Calculated properties

amorphous SiO2 with 4.1 OH per nm², N atom (in C4H12N2Sn; bonded to 2 C and Sn; accepting an H bond from O) of the adsorbed product of the step O-H* + O-Sn(NMe2)3* → (O)2Sn(NMe2)2* + HNMe2 (earlier: Sn(NMe2)4 binds at O-H and loses NMe2 as HNMe2), coverage 0.69 per nm²
functional: r2SCAN ΔSCF on r2SCAN+rVV10 geometries
remark: not checked against measurements; one small patch, and a learned potential made the glass; the surface is metastable, as it has a lower form; the product may have lower forms
shift in N 1s binding energy from that of N bonded to 2 C and Sn in tetrakis(dimethylamido)tin(IV) vapour: 1.52 eV
ΔBE_initial(N 1s) vs. N bonded to 2 C and Sn in Sn(NMe2)4(g): 2.08 eV
final-state (screening) part of the N 1s shift (relative to N bonded to 2 C and Sn in gaseous Sn(NMe2)4): -0.56 eV